[r²SCAN] interstitial O at the asymmetric 35.4° grain boundary (1 -4 1)/(-11 -4 5) (Σ27) in fcc Rh, site ranked 46 of 146 from the most stable by a learned potential, 1.09 solute atoms per nm²: nearest-neighbour O–Rh spacing (minimum) = 1.98 Å, Bader charge of the O solute = -0.88 e, V_Voronoi(O solute) = 10.8 Å3